First-principles data

HSE06//r2SCAN+rVV10 gives a-TiO2(101) (a = anatase), initially bare, with 0.9 O per nm² each replaced by 2 Cl (1.16 nm² cell) a shift of the vacuum level from the unmodified surface (against the potential deep in the slab) of 0.49 eV.
HSE06//r2SCAN+rVV10 predicts that the surface of amorphous InGaZnO4, initially clean, with HF adsorbed at an areal density of 0.9 nm⁻² (1.16 nm² cell) (remark: one patch of a glass that a learned potential made) has a shift of the vacuum level from the unmodified surface (against the potential deep in the slab) of -0.63 eV.
r2SCAN+rVV10 predicts that initially bare amorphous HfO2, after adsorbing 5.0 HBr per nm² (1.20 nm² cell) (remark: a rebuilt layer, which a real surface needn't reach; one patch of a glass that a learned potential made) has a shift of the vacuum level from the unmodified surface (against the potential deep in the slab) of 0.89 eV.
RPBE//r2SCAN+rVV10 gives rearranged F-containing amorphous Al2O3 after replacement of 3.6 O/nm² with 2 F each (1.11 nm² cell) (remark: a rebuilt layer, which a real surface needn't reach; one patch of a glass that a learned potential made) a shift of the vacuum level from the unmodified surface (against the potential deep in the slab) of 0.30 eV.
RPBE//r2SCAN+rVV10 gives HF-modified β-Ga2O3(010) (1.5 HF nm⁻² adsorbed, hydroxylated starting surface with terminal/bridging OH = 5.8/5.8 nm⁻²) (1.37 nm² cell) a shift of the vacuum level from the unmodified surface (against the potential deep in the slab) of 0.26 eV.
rev-vdW-DF2//r2SCAN+rVV10 predicts that AlN(10-10), with one OH on each top Al and one H on each top N, after replacing 1.1 OH per nm² by Cl (0.93 nm² cell) (remark: the starting surface has a lower form) has a shift of the vacuum level from the unmodified surface (against the potential deep in the slab) of 0.33 eV.
HSE06//r2SCAN+rVV10 gives a slab of GaN(0001) passivated with OH on ¾ of its uppermost Ga atoms and H2O on the remaining ¼, after one-for-one replacement of OH by Br to a coverage of 5.7 Br/nm² (1.05 nm² cell) (remark: a rebuilt layer, which a real surface needn't reach; the polar slab has an unscreened field; the starting surface has a lower form) a shift of the vacuum level from the unmodified surface (against the potential deep in the slab) of 0.73 eV.
HSE06//r2SCAN+rVV10 predicts that 1L MoS2, oxygen-for-sulfur substitution, 0.7 atoms/nm² (1.40 nm² cell) has a shift of the vacuum level from the unmodified surface (against the potential deep in the slab) of 0.08 eV.